Computed values

compound; symmetry; system; functional; remark; result; experiment
Ag2Br4Pd; No. 123; cell parameters taken from K2PdBr4; GGA-PBE; doubtful; hole mass (harmonic mean over directions) 2.691 m_e; -
O8Si2SnTi; No. 5; -; rSCAN; doubtful: the cells may differ in a second way, such as a distortion that only some of them made, so their differences needn't come from the stated change; hole mass (harmonic mean over directions) 3.924 m_e; -
ordered Hf0.5Ti0.5SiN2O; No. 1; -; LDA+U; -; hole mass (harmonic mean over directions) 1.373 m_e; -
In4SeS3; P1; -; r²SCAN+D3(BJ); -; hole mass (harmonic mean over directions) 0.382 m_e; -
B5GaN6; No. 189; -0.8% isotropic strain within the (11-20) plane; DFT-LDA; -; hole mass (harmonic mean over directions) 0.879 m_e; -
cubic cesium tin tribromide; -; +1% isotropic strain within the (110) plane; optB86b-vdW; -; hole mass (harmonic mean over directions) 0.064 m_e; -
zinc(II) oxide; No. 136; +3% biaxial strain parallel to (001), zero out-of-plane strain; GGA-PBEsol; -; "hole mass (harmonic mean over directions) 0.333 m_e; energy relative to the unstrained cell 16.45 meV/atom; mean in-plane stress, positive in tension 7.034 GPa"; unstrained ZnO (wurtzite, P63mc): hole mass 0.59 m_e
magnesium tin nitride; No. 156; -; mBJ; doubtful; hole mass (harmonic mean over directions) 0.712 m_e; -
MgZnGeO4; Imma; -; GGA-PBEsol; doubtful; hole mass (harmonic mean over directions) 2.566 m_e; -
Mg2O10Sn3Ti; No. 8; +0.75% isotropic strain within the (001) plane; DFT-LDA; doubtful; hole mass (harmonic mean over directions) 2.696 m_e; -
ScInN2; P-3m1; -; GGA-PBE; -; "hole mass (harmonic mean over directions) 0.425 m_e; shear modulus (Hill average) 114.1 GPa; Young's modulus (Hill average) 282.4 GPa; elastic constant C11 353.2 GPa; elastic constant C12 100.9 GPa"; -
LaYNb2O8; C2; -; GGA-PBEsol; -; hole mass (harmonic mean over directions) 1.797 m_e; -